Computed values

We ran r²SCAN on Ag2Au3In (Cmmm) and found that its reflectance (450 nm) is 66 %, its reflectance (550 nm) is 77 %, its reflectance (633 nm) is 79 % and its reflectance (650 nm) is 80 %.